{"formula": "tetragonal ZrO2:Sc,Nb (P42/nmc, 6.25% Sc and 6.25% Nb relative to all cations)", "case": "fully relaxed, single Zr28Sc2Nb2O64 SQS", "xc": "r2SCAN+rVV10", "cell volume divided by the number of cation sites [Å³]": 33.45}